Calculated properties

Ni2PtCoSi4 (space group Pm)
functional: SevenNet-l3i5 (machine-learned potential)
formation enthalpy: -0.6 eV/atom

epsilon-V4Ag2O11 (space group C2/m)
functional: PBE+U
formation enthalpy: -2.0 eV/atom

NbZrO4 (space group Pmc21)
functional: MACE-MPA-0 (machine-learned potential)
formation enthalpy: -3.0 eV/atom

W2IrPt (space group Pmm2)
functional: WC
remark: doubtful: it includes the strain energy of another functional's geometry
formation enthalpy: -0.3 eV/atom

Ge2SiC (space group Cm)
functional: LDA
formation enthalpy: 0.5 eV/atom

TiHf2Se6 (space group P-3m1)
functional: r²SCAN
remark: doubtful: it includes the strain energy of another functional's geometry
formation enthalpy: -1.5 eV/atom

Bi3Lu4P (space group Pm-3m)
functional: GGA-PBE
formation enthalpy: -0.8 eV/atom

Hg6SSe2Te3 (space group P3m1)
functional: optB88-vdW
formation enthalpy: -0.1 eV/atom

V2Cs2Sb2O7 (space group P-3m1)
functional: PBE+U
formation enthalpy: -2.1 eV/atom

Cd4S2TeSe (space group P4mm)
functional: GGA-PBE
remark: doubtful: it includes the strain energy of another functional's geometry
formation enthalpy: -0.4 eV/atom

Al2AuTi3Hf3 (space group Amm2)
functional: GGA-PBEsol
formation enthalpy: -0.3 eV/atom

MnCoNa2F7 (space group Imma)
functional: PBE+U
formation enthalpy: -2.8 eV/atom

Al2GaSc2Sb5 (space group Imm2)
functional: GGA-PBEsol
formation enthalpy: -0.2 eV/atom

LuInGa2O6 (space group Cm)
functional: r²SCAN
remark: doubtful: it includes the strain energy of another functional's geometry
formation enthalpy: -2.3 eV/atom

NiCoRuSi6 (space group I4mm)
functional: r²SCAN
remark: doubtful: it includes the strain energy of another functional's geometry
formation enthalpy: -0.4 eV/atom

MoWGe2Si2 (space group P4/mmm)
functional: LDA
remark: doubtful: it includes the strain energy of another functional's geometry
formation enthalpy: -0.3 eV/atom

LaIn2N3 (space group P-3m1)
functional: PET-OMAD-S (machine-learned potential)
formation enthalpy: -0.3 eV/atom

In4PAs2Sb (space group P3m1), P3m1 order with 30% unlike pairs
functional: PET-MAD-S 1.6+D3(BJ) (machine-learned potential)
formation enthalpy: -0.3 eV/atom

Zn2Mg2SiGeO8 (space group Imm2)
functional: MACE-MPA-0 (machine-learned potential)
formation enthalpy: -2.3 eV/atom

CsBr2Cl (space group P4/mmm)
functional: GGA-PBEsol
formation enthalpy: -1.1 eV/atom

sulvanite VCu3S4
functional: r2SCAN+D3(BJ)-ATM
formation enthalpy: -0.8 eV/atom

ZrMg2SiO6 (space group Pmm2)
functional: MACE-MPA-0+D3(BJ) (machine-learned potential)
formation enthalpy: -2.8 eV/atom

GaCuO2 (space group P3m1)
functional: PBE+D3(BJ)
formation enthalpy: -1.0 eV/atom

ordered Hf0.5Zr0.5S2 (space group P2/m)
functional: PBE+D3(BJ)
formation enthalpy: -1.7 eV/atom

In2NP (space group R3m)
functional: LAK
remark: doubtful: it includes the strain energy of another functional's geometry
formation enthalpy: -0.1 eV/atom

Mn2PCl (space group P3m1)
functional: GGA-PBEsol
remark: not the ground state
formation enthalpy: -0.1 eV/atom

NbCsO3 (space group Amm2)
functional: MACE-MPA-0 (machine-learned potential)
formation enthalpy: -2.5 eV/atom

Cd3Pb3S2Se4 (space group P4mm)
functional: LDA
remark: doubtful: it includes the strain energy of another functional's geometry
formation enthalpy: -0.5 eV/atom

NbHfC2 (space group P4/mmm)
functional: GGA-PBEsol
formation enthalpy: -0.8 eV/atom

AlGaO3 (space group R3c)
functional: SevenNet-l3i5 (machine-learned potential)
formation enthalpy: -2.4 eV/atom

ordered AlP0.6Sb0.4 (space group R3m)
functional: r²SCAN
formation enthalpy: -0.5 eV/atom

HfTa3O8 (space group Cmmm)
functional: GGA-PBEsol
formation enthalpy: -2.7 eV/atom